DFT results

At the r2SCAN+U level, Ge$_2$MoO$_6$ (No. 15) shows an average Bader volume of Ge of 7.5 Å3, an average Bader volume of Mo of 10.8 Å3 and an average Bader volume of O of 15.3 Å3.
At the HSE06 level, Li3Tl3CdBr8 (R-3m) shows a computed smallest direct band-gap energy E$_g$,dir of 3.56 eV, a bandgap calculated with spin–orbit coupling (SOC) of 2.56 eV and a computed minimum vertical band gap in the presence of SOC of 3.34 eV.
At the r2SCAN level, ordered Ta$_{0.625}$Nb$_{0.375}$ (No. 123) shows a shortest Ta–Nb bond length of 2.85 Å.
According to r2SCAN, Y$_6$Ge$_3$SeS$_2$ (No. 12) has an average Bader volume of Y of 15.9 Å3, an average Bader volume of Ge of 33.9 Å3, an average Bader volume of Se of 32.4 Å3 and an average Bader volume of S of 29.9 Å3.
According to r2SCAN, CaIn$_2$Sn$_2$ (No. 63) has an optical absorption per unit volume of a small spherical particle in water between 400 and 700 nm of 8.5 μm²/μm³ and an optical absorption per unit volume of a small spherical particle in water between 700 and 1350 nm of 2.0 μm²/μm³.
According to r2SCAN, LaRu$_2$IrB$_2$ (No. 65) has a Bader partial charge averaged over La sites of 1.43 e, a Bader partial charge averaged over Ru sites of -0.22 e, a Bader partial charge averaged over Ir sites of -0.61 e and a Bader partial charge averaged over B sites of -0.19 e.
According to r2SCAN, Ti5Zn2Ga (I4/mmm) has a V/N of 16 A^3/atom.
At the r2SCAN+rVV10 level, La$_6$SnAs$_2$Te$_3$ (No. 12) shows an elastic constant C$_{44}$ of 64.3 GPa, an elastic constant C$_{55}$ of 28.5 GPa, an elastic constant C$_{66}$ of 23.7 GPa, an elastic constant C$_{15}$ of 19.5 GPa, an elastic constant C$_{25}$ of -10.1 GPa and an elastic constant C$_{35}$ of -8.1 GPa.
According to r2SCAN+rVV10, CsScS$_2$ (No. 166) has a ΔE$_{hull}$ of 0.0 meV/atom, an atomization energy per atom of 4.80 eV atom⁻¹ and a ρ of 3.94 g cm⁻³.
According to r2SCAN, LiLa2AsO6 (C2/m) has a formation energy from the elements of -2.8 eV atom⁻¹.
According to r2SCAN+rVV10, Cs$_2$Br$_5$Cl$_{12}$ (No. 12) has a ΔE$_{hull}$ of 71 meV/atom, an atomization energy per atom of 1.89 eV atom⁻¹ and a ρ of 3.04 g cm⁻³.
According to HSE06, CdAl$_2$SeS$_3$ (No. 1) has a computed E$_{gap}$ of 3.6 eV.
According to r2SCAN shifted to the HSE06 gap, Pr$_2$(CN$_2$)$_3$ (No. 12) has a n$_b$(589 nm) of 1.81, a n (λ = 589 nm, E at 3° to a) of 1.86 and a refractive index at 589 nm for light polarized nearly perpendicular to the ab plane of 2.62.
At the r2SCAN+U level, NaCoPO4 (P21/c) shows a hole effective mass at 2° from the a axis of 9.0 mₑ.
According to r2SCAN, Ce2NbReN6 (P21/c) has a bare plasma frequency ω$_{pl}$ of 2.62 eV, an RMS Fermi velocity of 2.49 ×10⁵ m/s, a resistivity–mean free path product (ρλ) of 19.7 ×10⁻¹⁶ Ω m², a smallest intraband plasma frequency of 2.36 eV, a Drude plasma energy (maximum over directions) of 2.77 eV and a ρλ product along the best axis of 17.9 ×10⁻¹⁶ Ω m².
According to r2SCAN, Ti4AlSi7 (I-4m2) has a Ti 3d orbital occupancy per atom of 3.2, an occupied Ti 3d band center relative to the Fermi level of -2.19 eV, an Al 3p orbital occupancy per atom of 2.1, an occupied Al 3p band center relative to the Fermi level of -4.64 eV, a Si 3p orbital occupancy per atom of 2.8 and an occupied Si 3p band center relative to the Fermi level of -4.15 eV.